formula, symmetry, case, theory, remark, result
HfNb₂TiO₈, Pm, "F-on-O substitution (site 4 of 8), 1 out of 16", DFT-PBEsol, -, density of electronic states g(E) within roughly 0.4 eV on either side of the Fermi level 0.297 states/eV per atom
Hf8C2N3, C2/m, "neutral N vacancy (site 1 of 2), 26-atom cell", DFT (LDA), -, density of electronic states g(E) within roughly 0.4 eV on either side of the Fermi level 0.517 states/eV per atom
AgIn₅, I4/mcm, "Pb-on-In substitution (9-fold site), 1 out of 20", DFT-r2SCAN, -, density of electronic states g(E) within roughly 0.4 eV on either side of the Fermi level 0.409 states/eV per atom
AuAg, P-3m1, -, HISS, doubtful, density of electronic states g(E) within roughly 0.4 eV on either side of the Fermi level 0.282 states/eV per atom
Ba₂WAlO₆, Fm3̄m, "Zn-on-Al substitution, 1 out of 4", DFT-r2SCAN, -, density of electronic states g(E) within roughly 0.4 eV on either side of the Fermi level 0.359 states/eV per atom
L12 Fe₃Pt, -, "Au-on-Fe substitution, 1 out of 24", BEEF-vdW, -, density of electronic states g(E) within roughly 0.4 eV on either side of the Fermi level 1.078 states/eV per atom; spin polarisation near the Fermi level -46.14 %; highest spin magnetic moment among all atomic sites 2.734 μ_B
Sc₄AlN₃, P6₃/mmc, "Si-on-Al substitution, with 16.7% silicon", SOGGA, -, density of electronic states g(E) within roughly 0.4 eV on either side of the Fermi level 0.264 states/eV per atom
RhNi₄CuAl₆, Amm2, -, r2SCAN+rVV10, -, density of electronic states g(E) within roughly 0.4 eV on either side of the Fermi level 0.374 states/eV per atom
TaWNi₁₂Ga₂, I4/mmm, -, DFT (LDA), -, density of electronic states g(E) within roughly 0.4 eV on either side of the Fermi level 0.551 states/eV per atom
MgCu5, F-43m, "Zn substituting for Mg, 1 in 4", GAM, -, density of electronic states g(E) within roughly 0.4 eV on either side of the Fermi level 0.335 states/eV per atom
ordered ScTe₀.₅S₀.₅, R3m, "neutral antisite S on the Te sublattice, 28-site supercell", DFT-PBEsol, "doubtful: the average over energy may be far from the value at the Fermi level itself, and can even change the other way", density of electronic states g(E) within roughly 0.4 eV on either side of the Fermi level 0.385 states/eV per atom
Eu3Bi2S4F4, I4/mmm, -, rVV10, -, density of electronic states g(E) within roughly 0.4 eV on either side of the Fermi level 1.922 states/eV per atom; spin polarisation near the Fermi level 92.21 %; highest spin magnetic moment among all atomic sites 6.647 μ_B
Sc6RuTe2, P31m, "P substituting for Te, 1 in 6", optPBE-vdW, -, density of electronic states g(E) within roughly 0.4 eV on either side of the Fermi level 0.948 states/eV per atom
SrNi4P2, P42/mnm, -, r2SCAN+rVV10, -, density of electronic states g(E) within roughly 0.4 eV on either side of the Fermi level 0.714 states/eV per atom
Mn₂IrSi, F4̄3m, "As-on-Si substitution, 1 out of 8", DFT-PBEsol, -, density of electronic states g(E) within roughly 0.4 eV on either side of the Fermi level 0.664 states/eV per atom; spin polarisation near the Fermi level 81.10 %; net spin magnetic moment per cell 24.99 μ_B; highest spin magnetic moment among all atomic sites 2.981 μ_B
PuGe₃, Pm3̄m, "Si-on-Ge substitution, with 4.17% silicon", DFT-PBEsol, not the ground state, density of electronic states g(E) within roughly 0.4 eV on either side of the Fermi level 1.453 states/eV per atom; spin polarisation near the Fermi level 60.28 %; net spin magnetic moment per cell 38.45 μ_B; highest spin magnetic moment among all atomic sites 4.558 μ_B
Ta₆VRu, I4/mmm, -, HISS, -, density of electronic states g(E) within roughly 0.4 eV on either side of the Fermi level 0.756 states/eV per atom
LaNb₂Al₄, I4/mmm, "Ta-on-Nb substitution, 1 out of 8", DFT-HSE06, -, density of electronic states g(E) within roughly 0.4 eV on either side of the Fermi level 0.549 states/eV per atom
Rb2CoS2, Ibam, -, optB88-vdW, not the ground state, density of electronic states g(E) within roughly 0.4 eV on either side of the Fermi level 0.634 states/eV per atom; spin polarisation near the Fermi level -72.12 %; highest spin magnetic moment among all atomic sites 2.157 μ_B
Ba2MgGa7, P-4m2, -, DFT-HSE06, -, density of electronic states g(E) within roughly 0.4 eV on either side of the Fermi level 0.241 states/eV per atom; G_Hill 32.30 GPa; modulus of elasticity (Hill average) 79.17 GPa; single-crystal elastic constant C11 78.95 GPa; single-crystal elastic constant C12 28.93 GPa; single-crystal elastic constant C13 33.97 GPa
CrMo₂CN₂, P6̄m2, "S-on-N substitution, 1 out of 8", DFT-PBEsol, -, density of electronic states g(E) within roughly 0.4 eV on either side of the Fermi level 0.547 states/eV per atom; spin polarisation near the Fermi level 7.04 %; net spin magnetic moment per cell 0.197 μ_B; highest spin magnetic moment among all atomic sites 1.591 μ_B
Hf₄SnC₂Se, P6̄m2, "S-on-Se substitution, 1 out of 4", DFT-PBEsol, -, density of electronic states g(E) within roughly 0.4 eV on either side of the Fermi level 0.287 states/eV per atom
CoO₂ (cobalt dioxide), -, "Ni-on-Co substitution in a sheet, 1 out of 12", BEEF-vdW, -, density of electronic states g(E) within roughly 0.4 eV on either side of the Fermi level 0.730 states/eV per atom; spin polarisation near the Fermi level -66.75 %; net spin magnetic moment per cell 11 μ_B; highest spin magnetic moment among all atomic sites 0.755 μ_B
Sr₃Al₁₁, C2/m, "Tl-on-Al substitution (12-fold site), 1 out of 22", r2SCAN+SOC, -, density of electronic states g(E) within roughly 0.4 eV on either side of the Fermi level 0.359 states/eV per atom